Computed values

[DFT-PBEsol] ordered In₀.₄Al₀.₆As₀.₈Sb₀.₂ (Cm): polycrystalline longitudinal sound velocity = 4.697 km s⁻¹, polycrystalline shear wave velocity = 2.597 km s⁻¹, θD from elastic constants = 291.0 K
[r2SCAN+D3(BJ)-ATM] RbKAgAs (P2₁/m): calculated Eg = 1.49 eV
[DFT-PBEsol] Mg₂Hg₄STe₅ (P3m1): heat of formation = -0.38 eV atom⁻¹
[DFT-PBEsol] TiAl₂ (P2₁/m) (remark: doubtful: it relaxed to a cell whose proportions differ from the given one's by over 8%): calculated Eg = 0.00 eV
[DFT-PBEsol] TiPtCu₄ (F4̄3m), +4.5% [110]/[001] shear strain (remark: without LO-TO splitting): maximum zone-center phonon frequency (no LO-TO splitting) = 398 1/cm
[TASK] Rb₂MnPbS₄ (I4̄2m) (remark: not the ground state): magnetic moment = 0.00 μ_B/atom
[BEEF-vdW] B20 RuGe (remark: without LO-TO splitting): maximum zone-center phonon frequency (no LO-TO splitting) = 286 1/cm
[DFT-PBEsol] CdSb₂ (Pna2₁): calculated Eg = 0.60 eV